Sn3Sc2Se6 (space group P-31m) by PBEsol => ΔH$_f$ -0.95 eV/atom
tetragonal Al$_7$NSb$_6$ (space group I-4m2, #119) by PBEsol (remark: doubtful: the gap is so narrow that the bands may be crossed or inverted) => theoretical direct gap E$_g$,dir 0.179 eV
orthorhombic ScGe$_2$ (scandium digermanide) (space group Cmcm, #63) by r2SCAN => volume per atom 18.4 Å3/atom
monoclinic Sc$_6$TeSe$_4$ (space group C2/m, #12) by HSE06 => average DOS within approximately ±0.4 eV of the Fermi level 0.425 states/eV per atom
orthorhombic ordered Sb$_{0.5}$P$_{0.5}$As$_2$Al$_2$ (space group Imm2, #44), at 6 gigapascals by GFN1-xTB (tight binding) => volume per atom 21.3 Å3/atom
Pd7AlGe2 (space group I4/mmm) by r²SCAN+rVV10 => average DOS within approximately ±0.2 eV of the Fermi level 0.285 states/eV per atom
orthorhombic MnB$_4$ (manganese tetraboride) (space group Pnnm, #58) by vdW-DF2 => reflectance (589 nm) 43.70 %, optical constant n at 589 nm 4.549, extinction coefficient k at 589 nm 1.236, optical constant n at 193 nm 2.127, extinction coefficient k at 193 nm 1.882
rhombohedral Sc$_2$Rh$_4$ZnSn (space group R-3m, #166) by r2SCAN => ΔH$_f$ -0.93 eV/atom
IrB2 (space group Pmmn) by PBEsol => volume per atom 9.4 Å3/atom
tetragonal ordered Sr$_{0.5}$Ca$_{0.5}$Se$_2$ (space group P4/nbm, #125) by HSE12s => threshold energy for strong absorption (10 per micrometer) 2.994 eV, reflectance (589 nm) 21.52 %, optical constant n at 589 nm 2.730, extinction coefficient k at 589 nm 0.000, optical constant n at 193 nm 2.028, extinction coefficient k at 193 nm 1.415
triclinic Hf$_4$NbVSe$_6$Te$_6$ (space group P1, #1) by rVV10 => ΔH$_f$ -0.82 eV/atom
cubic YBi (yttrium bismuthide) (space group Pm-3m, #221) by PBEsol (remark: doubtful) => ⟨v$_F$⟩ 3.424 10⁵ m/s